DFT results

r2SCAN gives tetragonal Ag2NiPd9 in P4/mmm an electronic density of states near the Fermi level (within about 0.4 eV) of 1.041 states/eV per atom and a DOS spin polarization near EF of -31.11 %.

LDA predicts that rhombohedral PbCdMg3O6 in R3m has an electronic density of states near the Fermi level (within about 0.4 eV) of 0.400 states/eV per atom.